Computed values

## the reaction Al(C2H5)2(Cp)* → Al(C2H5)2* + (Cp)* on Al/Cu-terminated θ-CuAl2(101)
optB88-vdW//rev-vdW-DF2 results
remark: the same calculation in rev-vdW-DF2 missed its lab check
activation energy from the adsorbed reactant: 0.36 eV
transition-state energy referenced to the vapor-phase reactant: -1.08 eV

## α-cristobalite SiO2(101) slab terminated by 4.9 single Si–OH groups per nm² of surface, etch step (*O)SiCl3 + HF(g) → *OH + SiCl3F(g) (HF breaking the last Si-O back bond; once the site has reacted with 2 HCl), cell area 1.63 nm²
r²SCAN+rVV10 results
Δμ⊥ per cell (outward positive, post-step minus pre-step surface, any gas product gone): -0.05 e Å

## aqueous-phase hydrolysis of the Si-O linkage by H3O⁺ in the Si(CH3)(OH)2-OSiH3 cluster representing a low-κ organosilicate dielectric, 1 further explicit water, etchant at 1 mol/L, associative path
DLPNO-CCSD(T)/CBS//B3LYP-D4 plus ωB97M-V/SMD solvation results
remark: this method missed its lab check; the change with temperature is unreliable; with so few waters the barrier may be far off
lg(k/s⁻¹) per bond from Eyring theory at 80 °C and c(etchant) = 1 mol/L: -0.4
lg(k/s⁻¹) per bond from Eyring theory at 160 °C and c(etchant) = 1 mol/L: 0.7

## homogeneous gas reaction in which RhF6 and Ga(CH3)3 swap ligands to yield Rh(CH3)F5 and Ga(CH3)2F
transition-state theory with Eckart tunneling on PBE0-D3(BJ)//ωB97X-D3(BJ) results
remark: not checked against measurements; in ωB97M-V at 300 °C it's limited by collisions, so only an upper bound; one step's saddle wasn't found in DFT; overstated, as the saddle lies below the reactants; the pair may be trapped as a complex
decadic logarithm of the reaction rate constant in cm³ per molecule per second at 100 °C in the high-pressure limit: -9.6
decadic logarithm of the reaction rate constant in cm³ per molecule per second at 200 °C in the high-pressure limit: -9.5
decadic logarithm of the reaction rate constant in cm³ per molecule per second at 300 °C in the high-pressure limit: -9.5
decadic logarithm of the reaction rate constant in cm³ per molecule per second at 400 °C in the high-pressure limit: -9.5

## single Ti adatom on monolayer WSe2
HSE06+D3(BJ)//r²SCAN+rVV10 results
remark: the same calculation in r2SCAN+rVV10 missed its lab check on metal adatoms
adsorption energy referenced to the isolated gas-phase atom (negative if bound): -1.546 eV

## wurtzite AlN [P63mc], B on Al's site next to Sc on Al's site, charge -1, spin 1/2, about C1 symmetry, nucleus: N with 1 B at 1.55 Å, 2 Al at 1.91 to 1.93 Å and 1 Sc at 2.11 Å, 2.11 Å from the atom with the most spin
PBEsol on HSE06 geometries results
¹⁴N isotropic hyperfine coupling constant: 25.3 MHz
¹⁴N anisotropic hyperfine constant b (A∥ = a + 2b): 1.45 MHz
e²Qq/h (¹⁴N): -1.58 MHz
∫(ρ↑ − ρ↓) dV over the atom's Voronoi cell: 0.047 electrons

## (-111)-oriented monoclinic HfO2 after surface hydroxylation (2.3 × 10¹⁴ terminal and 2.3 × 10¹⁴ bridging OH groups/cm²), N atom (in C9H16HfN2; bonded to 2 C and Hf, and to Hf of the surface; N-C 1.38 to 1.47 Å, N-Hf 2.30 Å, N-surface Hf 2.37 Å) of the adsorbed product of the step O-Hf(C5H5)(NMe2)2* + O → O-Hf(C5H5)(NMe2)(NMeCH2)* + OH (earlier: HfCp(NMe2)3 binds at O-H and loses NMe2 as HNMe2), surface concentration Γ = 0.76 nm⁻²
r²SCAN+rVV10 results
remark: the product may have lower forms
height h above the top non-H atom of the adsorbate-free slab: 0.6 Å

## amorphous indium zinc oxide with an atomic In:Zn ratio of 1:5, O atom (bonded to 1 In and 3 Zn; 3.00 Å from the defect) at interstitial H (charge -1; as H on metal; nearest metals In at 1.8 Å, Zn at 1.8 Å, Zn at 2.8 Å, Zn at 2.9 Å and Zn at 3.0 Å)
LAK on r²SCAN geometries results
remark: such values missed their lab check; a learned potential made the glass; usually not the lowest form at this charge
¹⁷O quadrupolar coupling constant C_Q: 2.01 MHz

## dimerized Si0.5Ge0.5(100)-(2×1) with all dimer atoms singly capped by fluorine, etch step (*Ge)(*GeF)(*Si)SiF + F2(g) → (*GeF)(*Si)SiF2 + *GeF (F2 breaking the Si-Ge back bond), initial coordination shell of Si: F at 1.59 Å, Si at 2.35 Å, two Ge at 2.39 and 2.47 Å, rupture of the 2.39 Å bond, supercell area 1.22 nm²
rev-vdW-DF2//r²SCAN+rVV10 results
remark: not checked against measurements; one random arrangement of the alloy
reaction energy ΔEr (product relative to isolated reactants): -6.20 eV

## protonolysis channel of the gas-phase AlH(CH3)2 + CH3C(O)OH reaction leading to Al(CH3C(O)O)(CH3)2 + H2
r²SCAN-D4//ωB97X-D3(BJ) results
ΔH_rxn at 298 K: -217.0 kJ mol⁻¹

## hydroxylated Al2O3(0001) of the α phase, with 15.3 bridging OH groups per nm², reaction O-H* + SnCl4 → O-SnCl3* + HCl (first ligand exchange), cell area 1.37 nm²
r²SCAN+rVV10 results
remark: this method missed its lab check on barriers
forward barrier from the adsorbed state: 0.70 eV
TS energy relative to isolated reactants: -0.72 eV
reverse barrier from the adsorbed products: 0.34 eV
largest energy rise from any state to any later state along the reaction coordinate, including product desorption: 0.81 eV

## reaction TiCpCl3* + SiCl3* → TiCpCl2* + SiCl4* on Si-terminated C49-TiSi2(021) (axes a < c < b)
harmonic transition-state theory on optB88-vdW//rev-vdW-DF2 results
remark: the same calculation in rev-vdW-DF2 missed its lab check on barriers; the surface itself rearranges; a lower path, on which other bonds change too, may exist
log10 of the site-normalized backward rate constant in s⁻¹ at unit coverages, 300 °C: -6.0

## N diffusion along the Σ9 (114)[1-10] symmetric tilt grain boundary in bcc Mo
r2SCAN meta-GGA results
remark: this method missed its lab check
Q ∥ [1-10] (incl. any defect formation): 1.31 eV
Q ∥ [22-1] (incl. any defect formation): 2.92 eV
activation energy difference relative to bulk diffusion, along the easiest direction: 0.52 eV
Qgb − Qv + E_seg (minimum over directions, E_seg < 0 for segregation): -1.73 eV

## surface decomposition of AlCl2F* to AlCl2* + F* on the Al termination of NiAl(100)
harmonic transition-state theory on r²SCAN+rVV10//rev-vdW-DF2 results
remark: the same calculation in rev-vdW-DF2 missed its lab check on barriers
log₁₀ of the forward rate constant kf (s⁻¹) at 200 °C: 6.8
log₁₀ of the forward rate constant kf (s⁻¹) at 300 °C: 7.9
log₁₀ of the forward rate constant kf (s⁻¹) at 400 °C: 8.7
log10 of the site-normalized backward rate constant in s⁻¹ at unit coverages, 300 °C: 8.9
log10 of the reactive sticking coefficient at 300 °C: 0.0

## diffusion of the pair of substitutional Cl and a vacancy on Si sites along the (103)[010] symmetric tilt grain boundary in C11b MoSi2
r2SCAN meta-GGA results
remark: not checked against measurements
activation energy for migration along [010]: 2.32 eV
activation energy for migration along [-301]: 2.93 eV
lowest-direction migration energy relative to bulk: 0.80 eV
migration barrier in the easiest direction minus the bulk's, plus the segregation energy: -0.64 eV

## amorphous In-Ga-Zn-O (In:Ga:Zn = 1:4:1), O atom (bonded to 1 In, 2 Ga and 1 Zn; 3.35 Å from the defect) at an O vacancy (charge 0; the missing O was bonded to 2 Ga and 1 Zn; nearest metals Ga at 1.6 Å, Zn at 1.7 Å, Ga at 2.2 Å, Ga at 2.6 Å and In at 3.3 Å)
HSE06 on r²SCAN geometries results
remark: such values missed their lab check; a learned potential made the glass
¹⁷O quadrupolar coupling constant C_Q: -1.65 MHz

## bare W(110), band of the C-C stretch of CH2 bonded to C and Ru (mixed with the C-C stretch of CH3 bonded to C; one mode per cell) at the reacting site after the step Ru(dmbd)(CO)3 → Ru(dmbd)(CO)2* + CO* (dmbd = 2,3-dimethylbutadiene), 1.1 nm² cell
rev-vdW-DF2 results
remark: such values missed their lab check in r2SCAN+rVV10; the product may have lower forms
ν̃_harm: 1269 cm⁻¹

## α-gallium mononitride, complex of In at the Ga position and Mn at the Ga position (In_Ga–Mn_Ga), charge 0, spin 2, about Cs symmetry, nucleus: Ga with 4 N at 1.92 to 1.96 Å, 3.22 Å from the atom with the most spin, mean of 2 alike
HSE06 hybrid DFT results
remark: the isotropic part lacks core polarization
smallest-magnitude principal value of the ⁶⁹Ga hyperfine tensor: 13.0 MHz
⁶⁹Ga principal hyperfine coupling constant (second largest in magnitude): 13.9 MHz
largest-magnitude principal value of the ⁶⁹Ga hyperfine tensor: 16.4 MHz

## CHOH adsorbed on Ru(0001) precovered with 5.9 O per nm², 1.02 nm² cell
RPBE//rev-vdW-DF2 results
remark: the same calculation in rev-vdW-DF2 missed its lab check on clean surfaces
formation energy relative to CH4(g), H2O(g) and H2(g): 2.09 eV

## hafnium zirconate [Pc, #7], complex of Ta at the Hf position and Y at the Zr position (Ta_Hf–Y_Zr), polar orthorhombic phase, Hf and Zr in alternate (001) planes, charge -1, spin 1/2, about C1 symmetry, nucleus: O with 1 Hf at 2.09 Å, 2 Zr at 2.17 to 2.21 Å and 1 Ta at 2.27 Å, 2.27 Å from the atom with the most spin
DD-PBE0 on HSE06 geometries results
¹⁷O A_iso: 0.09 MHz
¹⁷O anisotropic HFCC A_aniso (A∥ = A_iso + 2A_aniso): -3.60 MHz
¹⁷O nuclear quadrupole coupling e²Qq/h: -0.76 MHz
∫(ρ↑ − ρ↓) dV over the atom's Voronoi cell: 0.036 electrons

## interstitial Zn near the amorphous-SiO2-on-amorphous-InGaZnO4 interface (model 2), 3.9 Å into the amorphous SiO2 from interface 2, bonded to 3 O at charge +2, unbonded at charge 0
HSE06 hybrid DFT results
remark: one site in one model; shallow levels aren't counted; its depth differs with its charge
Fermi-level-independent charge state in the band gap of amorphous InGaZnO4: 2 e

## monoclinic zirconium(IV) oxide, F at the O position (F_O), 3-fold Zr-coordinated O site, mean distance 2.09 Å, total magnetic moment 0 μB for q = +1 and 1 μB for q = 0
DD-r²SCAN results
remark: the host also self-traps holes; such values missed their lab check
vertical emission energy for recombination of a valence band hole with the defect in charge state 0: 4.60 eV

## Ga on Hf's site near the interface of amorphous HfO2 on amorphous InGaZnO4, 1.7 Å into the amorphous HfO2 from interface 2, at a site bonded to 6 O
r2SCAN meta-GGA results
remark: one site in one model; involves a charge at which the stack's own anions bond to each other; the same calculation in HSE06 missed its lab check
U_eff = E(q+1) + E(q−1) − 2E(q) at q = 0: -0.20 eV

## fluorinated β-Ga2O3(010), θ(F) = 11.6 nm⁻², ligand transfer F* + SiBr(CH3)3 → Br* + SiF(CH3)3, which hands Br to a top Ga atom (originally bonded to 3 F and 2 O), 1.37 nm² supercell
RPBE//r²SCAN+rVV10 results
remark: not checked against measurements; the surface is metastable, as it has a lower form
lowest bound-state energy found, referenced to the separated reactants: -0.66 eV

## homogeneous gas reaction in which GeH2Cl2 and BH3 swap ligands to yield GeH3Cl and BH2Cl
PW6B95-D3(BJ)//ωB97X-D3(BJ) results
remark: not checked against measurements
ΔH_rxn at 298 K: -31.5 kJ mol⁻¹

## the reactant complex of the gas-phase ligand exchange AlH(CH3)2 + BBr3 → AlH(CH3)Br + BBr2CH3, singlet
r²SCAN-D4//ωB97X-D3(BJ) results
remark: not checked against measurements
enthalpy minus the summed enthalpies of the isolated reactants, all at 298 K: -130.7 kJ mol⁻¹

## B-O bond breaking by aqueous HF etchant in a B(OH)2-OSi(OH)3 cluster model of BSG (borosilicate glass), plus 4 explicit H2O, etchant conc. 1 M, proceeding associatively
ωB97M-V/SMD//B3LYP-D4 results
remark: this method missed its lab check
Gibbs free energy of the reactant complex relative to the separated reactants at 25 °C: 22.3 kJ mol⁻¹
G(TS1) − G(separated reactants) for B–F formation at 25 °C: 49.6 kJ mol⁻¹
ΔG(INT1, adduct) at 25 °C relative to separated reactants: 19.7 kJ mol⁻¹
TS2 free energy referenced to the free reactants (H-transfer step, T = 25 °C): 33.2 kJ mol⁻¹
G_rel of intermediate 2 (adduct, 25 °C, reference: reactants at infinite separation): 31.4 kJ mol⁻¹
free energy of the third transition state (B-O bond breaking) with respect to the isolated reactants at 25 °C: 36.8 kJ mol⁻¹

## excess helium atom in a-Ta2N, mean of the supercells, without zero-point correction
PBEsol on rescaled r²SCAN geometries results
remark: not checked against measurements; a cell of the glass isn't fully settled; a most stable site has a host atom moved to another place, and a lower one may have been missed; a learned potential made the glass
Es at the lowest-energy site per atom, relative to gas-phase He: 1.32 eV

## MgZn3Se4 [P-43m], interstitial Ni, an ordered alloy
HSE06 hybrid DFT results
remark: a lower state may be missing; less sure for a partly filled d or f shell; a charge may not be stable; the host's gap may be too narrow; this method missed its lab check
double donor level (+2/+1) above Ev: 0.30 eV
double donor level (+2/+1) below Ec: 2.34 eV

## RuCl2* → RuCl* + Cl* on Ru/Si-terminated CsCl-type RuSi(110) with 14.4 Si/nm² preadsorbed, supercell area of 0.97 nm²
optB88-vdW//rev-vdW-DF2 results
remark: the same calculation in rev-vdW-DF2 missed its lab check on clean surfaces' barriers; the saddle has no imaginary mode on a rigid slab; a lower path, on which other bonds change too, may exist
difference in gas-referenced transition-state energy between the covered and clean surfaces (covered − clean): -1.41 eV

## O-site N near the a-Al2O3/a-In3GaZn2O8 interface, a-In3GaZn2O8 side of interface 1, d = 6.9 Å
HSE06 hybrid DFT results
remark: one site in one model; shallow levels aren't counted; includes a wider rearrangement of the stack; a more oxidized form may be more stable
stable charge state at the VBM of amorphous In3GaZn2O8: 5 e
most stable charge state when EF lies at the CBM of a-In3GaZn2O8: -1 e

## one Ru atom coadsorbed with 0.25 monolayer of Cl on Ir(111)
GGA-PBEsol results
remark: it has partly or wholly broken a bond of the surface; the added element's arrangement is assumed
adatom–Cl bond length (shortest) at the lowest-barrier diffusion transition state: 2.20 Å
Δz from the clean surface's topmost atom, at the saddle point of the hop with the lowest activation energy: -0.08 Å
Bader charge at the saddle point for the most favorable hop: 0.60 e
magnitude of the Hirshfeld atomic spin population N↑ − N↓ of the adatom at the easiest hop's saddle point: 0.00 μ_B